A Na atom occupying a Zr lattice site (site 1 of 3) in HfZr3Sn2N2 in P3m1 (sublattice concentration 1/12) was studied in PET-OMat-S (machine-learned potential), where its substitutional energy equals 1.77 eV.
Within HSE06, a Cd atom occupying an Ag lattice site in LaAgOSe in P4/nmm (sublattice concentration 1/8) (remark: doubtful: it includes the strain energy of another functional's geometry) is found to have a substitutional energy of 1.11 eV.
Within PBEsol, As substituting for N (site 6 of 7) in In4Ga3N7 in Cm (1 in 21) is found to have a substitutional energy of 1.81 eV.
A P atom occupying an In lattice site in thortveitite-type In2Ge2O7 in C2/m (sublattice concentration 1/6) was studied in r2SCAN, where its substitutional energy equals 2.86 eV.
A P atom occupying a S lattice site in Ag2HgGeS4 in I-42m (sublattice concentration 1/16) was studied in r2SCAN, where its substitutional energy equals 1.29 eV.
Within MACE-MPA-0 (machine-learned potential), a Pt atom occupying a Pd lattice site (site 3 of 4) in CaMg2Pd9 in P4/mmm (sublattice concentration 1/18) is found to have a substitutional energy of -0.20 eV.
An Ag atom occupying a Zn lattice site (next to 4 Al, 4 Ta and 4 Zn) in Ta2Zn3Al3 in Pmmm (sublattice concentration 1/12) was studied in MACE-MPA-0 (machine-learned potential), where its substitutional energy equals 0.44 eV.
Within r²SCAN+SOC, a Ga atom occupying a Si lattice site (next to 6 Co, 1 Mo and 6 Si) in MoCo3Si4 in R3 (sublattice concentration 1/16) (remark: doubtful: it includes the strain energy of another functional's geometry) is found to have a substitutional energy of 0.59 eV.
A P atom occupying a Se lattice site (site 1 of 2) in Ag2Ga2Se3Te in C2 (sublattice concentration 1/12) was studied in PBEsol, where its substitutional energy equals 1.15 eV.
Within r²SCAN+rVV10, a Co atom occupying a Li lattice site (site 2 of 5) in Li4WO5 in P-1 (sublattice concentration 1/16) is found to have a substitutional energy of 3.29 eV.
Within r2SCAN, a Ge atom occupying an In lattice site (site 1 of 6) in In3N2As in P3m1 (sublattice concentration 1/18) is found to have a substitutional energy of -0.19 eV.
A Pt atom occupying a Pd lattice site in Pd2AgZn in Fm-3m (sublattice concentration 1/16) was studied in r2SCAN, where its substitutional energy equals 0.14 eV.
Within HSE06, an Al atom occupying a Cd lattice site in Ag2CdSnSe4 in Pm (sublattice concentration 1/4) (remark: doubtful: it includes the strain energy of another functional's geometry) is found to have a substitutional energy of -1.31 eV.
Within HSE06, a Se atom occupying a N lattice site (next to 4 Hf, 1 Nb and 1 Zr) in HfZr3NbN5 in I4mm (sublattice concentration 1/25) (remark: doubtful) is found to have a substitutional energy of 4.36 eV.
Within r2SCAN, a Sb atom occupying a S lattice site (site 4 of 5) in Cd2Zn5S5Se2 in R3m (sublattice concentration 1/15) is found to have a substitutional energy of 3.23 eV.
Within PBEsol+D3(BJ), a Se atom occupying a P lattice site in In4PAs2Sb in P-4m2 (sublattice concentration 1/4) (remark: doubtful: it includes the strain energy of another functional's geometry) is found to have a substitutional energy of -0.16 eV.